compound  space group  system  method  remark  result
Pt2Ga2Al intermetallic  P-3m1, No. 164  -  PET-OMat-S (machine-learned potential)  without LO-TO splitting  highest optical phonon frequency at Γ 297 cm⁻¹
Nb3B4  Immm  -  WC  -  electronic density of states near the Fermi level (within about 0.2 eV) 0.291 states/eV per atom
lanthanum silver fluoride (LaAg5F8)  I-4m2, No. 119  -  GGA-PBEsol  doubtful  harmonic average of the effective mass of holes over crystal directions 5.735 mₑ
BaSrMgAs2  Cmc21  at 2 GPa  GGA-PBEsol  -  lowest optical-branch frequency at the BZ center (negative for an imaginary mode) 67.04 cm⁻¹